- orthorhombic perovskite BaPuO<sub>3</sub>: r2SCAN+U other spins edge below the valence band top 1.48 eV, other spins edge above the conduction band bottom 1.14 eV
- Ce2OSBr2 in Pmc21: r2SCAN+rVV10 distance to the next valence band of its spin 0.00 eV
- Ba<sub>2</sub>Sr<sub>2</sub>In<sub>3</sub> intermetallic in R-3m: DFT (r2SCAN) site moments (Ba) 0.04 μB, site moments (Sr) 0.03 μB
- Mg<sub>2</sub>Ag<sub>3</sub>Sn<sub>2</sub> intermetallic in Immm: DFT (r2SCAN) mean Bader basin volume (Mg) 7.3 Å³, mean Bader basin volume (Ag) 25.6 Å³, mean Bader basin volume (Sn) 28.6 Å³
- MgNiZn intermetallic in Imma: DFT (r2SCAN) mean Bader charge (Mg) 1.56 e, mean Bader charge (Ni) -1.06 e, mean Bader charge (Zn) -0.51 e
- potassium magnesium chromium fluoride (K<sub>2</sub>MgCrF<sub>6</sub>) in I4/mmm: hybrid DFT (HSE06) sizes of the largest moments within atomic spheres (Cr) 3.14 μB
- calcium magnesium rhenium nitride (Ca<sub>2</sub>MgReN<sub>4</sub>) in Pmn2<sub>1</sub>: DFT (r2SCAN) formation energy -0.89 eV/atom
- FeNiRuAl intermetallic in F-43m: DFT (r2SCAN) unscreened plasma energy of free electrons 4.79 eV, lowest plasmon 18.94 eV, sunlight absorbed by an opaque piece 44 %, daylight through a 10 nm film 16 %, mean interband ε2 from 800 to 2500 nm 18
- radium lutetium fluoride (RaLu<sub>2</sub>F<sub>8</sub>) in C2/m: DFT (r2SCAN) elastic constant (C11) 197 GPa, elastic constant (C12) 49.9 GPa, elastic constant (C13) 56.4 GPa, elastic constant (C22) 179 GPa, elastic constant (C23) 63.3 GPa, elastic constant (C33) 165 GPa
- CaEuNCl in R3m: DFT (r2SCAN) other spins edge below the valence band top 2.31 eV, other spins edge above the conduction band bottom 0.26 eV
- Sr2PtAl7 in P-4m2: DFT (r2SCAN) permittivity at 633 nm (ε1) -0.98, permittivity at 633 nm (ε2) 30
- GeO in Pbcm: hybrid DFT (HSE06) computed least direct gap 3.63 eV, computed band gap with spin-orbit coupling 3.08 eV
- Cr(HSeO<sub>3</sub>)(SeO<sub>3</sub>)·2H<sub>2</sub>O in Pc: r2SCAN+U+rVV10 formation energy -1.22 eV/atom
- niobium cobalt carbide (Nb<sub>3</sub>CoC) in Cmcm: DFT (r2SCAN) plasma frequency 2.48 eV, rms Fermi velocity 2.25 ×10⁵ m/s, resistivity times mean free path 19.9 ×10⁻¹⁶ Ω m², lowest plasma frequency 1.99 eV, highest plasma frequency 3.01 eV, resistivity times mean free path along best axis 13.2 ×10⁻¹⁶ Ω m²
- Li<sub>3</sub>Co<sub>3</sub>(PO<sub>4</sub>)<sub>4</sub> in P1: r2SCAN+U electron density of states mass 9.0 m_e, effective density of conduction states at 300 K 6.8e+20 per cm³, distance to the next conduction band of its spin 0.27 eV, distance to the conduction bottom of the other spin 0.38 eV, hole mass 14 m_e, hole density of states mass 7.0 m_e
- Pd<sub>5</sub>Bi intermetallic in C2/m: DFT (r2SCAN) colour CIELAB (L*) 83, colour CIELAB (a*) 0.00, colour CIELAB (b*) 3, colour CIELAB (C*) 3